Computed values

[MS-B86bl] cubic VCr (111) surface (Fd-3m), 6.6 Å film: DOS within ~0.2 eV of EF = 0.986 states/eV per atom
[r²SCAN+D3(BJ)] Zn5S4Te (I-4), (100) surface, 8.7 Å film: CBM depth below vacuum = 3.66 eV
[r²SCAN+SOC] hexagonal RhAl6Ge2 (P-62m): volume = 16.4 Å^3/atom
[rev-vdW-DF2] rhombohedral TaV3Te8 (R-3m), freestanding sheet, 1 layer: net magnetic moment μ = 0.28 Bohr magnetons per atom
[HSE06] orthorhombic SnZnCrSe4 (Imma), indium atom occupying a tin lattice site, 1 in 4 (remark: doubtful: the cells may be in different spin or electronic states, so their differences needn't come from the stated change): DOS within ~0.4 eV of EF = 0.220 states/eV per atom, near-EF spin polarization = 37.99 %, net spin magnetisation per cell = 11.52 Bohr magnetons, largest single-site spin moment (m_max) = 3.247 Bohr magnetons
[r²SCAN+rVV10] orthorhombic Zn2CdTe3 (100) surface (Cmc2_1), 19.7 Å film: surface energy = 0.38 J/m2
[HSE12s] trigonal PdNi2InSb (11-20) surface (P3m1), 4.2 Å film (remark: doubtful): DOS within ~0.2 eV of EF = 0.555 states/eV per atom
[OFR2] SrTl3, (111) film, about 8 Å thick, with La for the outermost Sr: work function φ = 3.40 eV
[PBEsol+SOC] Ga3Al3P4As2 (Cm), neutral Ga vacancy (site 3 of 3), 36-atom cell (remark: doubtful): net spin magnetisation per cell = 1.058 Bohr magnetons
[r²SCAN] Zr2Sn, (100) film, about 8 Å thick: work function φ = 3.83 eV
[r²SCAN] Sr2Cu, slab model of the (110) surface, about 8 Å thick: DOS within ~0.2 eV of EF = 0.987 states/eV per atom
[N12] RbCo3O6, slab model of the (010) surface, about 13 Å thick (on the ordered crystal's own axes), with Ir for the outermost Co: largest single-site spin moment (m_max) = 0.720 Bohr magnetons
[HSE06] triclinic RuOs2P12 (P-1): calculated energy band gap = 2.00 eV
[TASK] Cs2CaCdI6, (10-10) film, about 7 Å thick: valence band maximum below the vacuum level = 5.76 eV
[HSE06] rhombohedral Rb2MnHgCl6 (11-20) surface (R-3), 10.9 Å film (remark: not the ground state): calculated energy band gap = 3.38 eV
[vdW-DF-C09] tetragonal Nb2MoNi (110) surface (P4/mmm), 6.8 Å film (remark: doubtful: it includes the strain energy of another functional's geometry): surface energy = 2.81 J/m2
[r²SCAN] monoclinic VMoPt4Si6 (Pm), neutral platinum vacancy (site 1 of 4), 24-atom cell: mean outward displacement of first-shell atoms from the defect site = -0.071 angstrom, largest displacement of a host atom = 0.163 angstrom
[r²SCAN] orthorhombic La3ZnO6 (Cmc2_1), neutral zinc-on-lanthanum antisite defect (site 1 of 2), 40-atom cell: mean outward displacement of first-shell atoms from the defect site = -0.132 angstrom, largest displacement of a host atom = 0.423 angstrom
[PET-OMat-S (machine-learned potential)] rhombohedral Sr2AgO2Br (11-20) surface (R-3m), 4.0 Å film: surface energy = 0.50 J/m2
[PBEsol] Mn2GeI6, neutral Mn-on-Ge antisite in a sheet, 36-atom cell (remark: not the ground state): net spin magnetisation per cell = 45 Bohr magnetons, largest single-site spin moment (m_max) = 4.512 Bohr magnetons
[HSE06+D3(BJ)] triclinic Nb3Te2Se4 (P1): volume = 21.7 Å^3/atom
[PBEsol] monoclinic In5GaAs2Sb4 (C2): lowest zone-centre optic mode frequency (negative when imaginary) = 38.80 cm^-1
[PET-OMat-S (machine-learned potential)] CrSi2 (Fddd): lowest zone-centre optic mode frequency (negative when imaginary) = 185.4 cm^-1
[GAM] tetragonal Mn3Au4 (110) surface (I4/mmm), 9.3 Å film (remark: not the ground state): DOS within ~0.2 eV of EF = 0.528 states/eV per atom, near-EF spin polarization = -39.40 %, largest single-site spin moment (m_max) = 4.226 Bohr magnetons